Computed values

At the hybrid DFT (HSE06) level, interstitial O near the interface of SiO2 on Si(110) (5.7 Å into the amorphous SiO2 from interface 2, bonded to 1 H + 1 O at charge 0, bonded to 1 H + 1 Si at charge -2) (remark: one site in one model; one charge is only metastable; the defect moves or rebonds away from this site; this method missed its lab check) shows an Et − Ev (0/-1), Si of 1.15 eV, a thermodynamic transition level (0/-1), energy below the conduction band minimum of Si of -0.02 eV, an ε(0/-1) − E_VBM, a-SiO2 of 4.74 eV and a separation between the amorphous SiO2 conduction-band edge and the 0/-1 trap level, EC − Et of 2.73 eV.